First-principles data

crystal, space group, case, functional, remark, result
hexagonal RbAgTe, "P6₃/mmc, No. 194", -, SevenNet-l3i5 (machine-learned potential), without LO-TO splitting, top zone-centre optical mode 126 cm⁻¹
Sn3As2Se3S3, P1, -, DFT (r2SCAN), -, ΔEf -0.25 eV/atom
zinc-blende ZnS, -, -2% [001] uniaxial strain, DFT (r2SCAN), -, strain energy 1.420 meV/atom; uniaxial stress σ (positive in tension) -1.133 GPa
monoclinic ordered CrIn₀.₅Ga₀.₅O₃, "Pm, No. 6", using the Mo₂InGaO₆ cell parameters, N12-SX, -, magnetic moment per atom 0.60 μB per atom